We ran r2SCAN with HSE06 band edges on interstitial Si in Mg2Si [Fm-3m] (remark: further charges may be stable) and found that its unpaired electron number in the q = +2 state is 0.00, its unpaired electron number in the q = +1 state is 1 and its unpaired electron number in the q = 0 state is 0.00.
When O_i in orthorhombic LaV2O6(IO3) [Pbcm] (μi fixed by the host's decomposition phases) is calculated with r2SCAN with HSE06 band edges (remark: further charges may be stable), the defect formation energy at the valence band maximum (q = +4) is -3.09 eV, the defect formation energy at the valence band maximum (q = +3) is -1.99 eV, the defect formation energy at the valence band maximum (q = +2) is -1.05 eV, the defect formation energy at the valence band maximum (q = +1) is 0.04 eV, the defect formation energy at the valence band maximum (q = 0) is 1.09 eV and the defect formation energy at the valence band maximum (q = -1) is 4.22 eV.
We ran r2SCAN+rVV10 on rhombohedral SrGe2P2 [R-3m] and found that its formation enthalpy is -0.48 eV per atom.
We ran r2SCAN+rVV10 on the orthorhombic TiSnS3 (100) surface [Pnma] (Sn-terminated, with S, S, Ti and S beneath) and found that its outward relaxation of surface Sn atoms relative to the slab center is -0.04 Å.
When W on Ti's site in tetragonal BaTiO3 [P4mm] is calculated with hybrid DFT (HSE06) (remark: further charges may be stable; By its imaginary polar vibration the perfect crystal would distort at 0 K, and these numbers are for the undistorted form), the emission linewidth at 300 K for hole capture by the +1 charge state is 0.65 eV.
We ran r2SCAN with HSE06 band edges on H_i in orthorhombic KNaS [Pnma] (in the growth regime where the defect forms most readily) and found that its defect formation energy at the valence band maximum (q = +1) is -0.25 eV, its defect formation energy at the valence band maximum (q = 0) is 1.76 eV and its defect formation energy at the valence band maximum (q = -1) is 4.69 eV.
We ran r2SCAN with HSE06 band edges on H_i in monoclinic La2Si2O7 (lanthanum disilicate) [C2/m] (in the growth regime where the defect forms most readily) and found that its defect formation energy at the valence band maximum (q = +1) is -2.19 eV and its defect formation energy at the valence band maximum (q = -1) is 5.80 eV.
When the triclinic C3H8Cl5N2NaO2Os (001) surface [P-1] (H-terminated, with C, H, a half-occupied layer of C, a half-occupied layer of H, a half-occupied layer of C, N, N and H beneath, from the bulk band edges) is calculated with r2SCAN+rVV10, the ionization potential (IP) is 4.22 eV.
We ran r2SCAN with HSE06 band edges on O vacancy in SrGa2As2O7 [R32] (site 3b at 0 0 0.5, in the growth that favours it most) (remark: further charges may be stable; The perfect crystal gains by a distortion that a defect or a carrier set off in another calculation, so it is probably unstable at 0 K, and these numbers are for the undistorted form) and found that its formation energy for EF in the middle of the band gap is 1.11 eV.
When neutral V_Ga in monoclinic Ga4SnO8 [C2/m] (Wyckoff position 4i (0.46, 0, 0.29), Ga-rich limit) is calculated with DFT (r2SCAN), the E_f (unrelaxed) is 10.53 eV and the change in total magnetization is 1 μB.
We ran DFT (r2SCAN) on a (40-1) slab of monoclinic MgB2O4 (magnesium metaborate) [C2/c] (O-terminated, with BO beneath, from the bulk band edges) and found that its ionization potential (IP) is 7.79 eV.
We ran DFT (r2SCAN) on the monoclinic Mg2PdGa2 (20-1) surface [C2/m] (Mg-terminated, with MgGa beneath) and found that its surface energy σ is 0.82 J m⁻².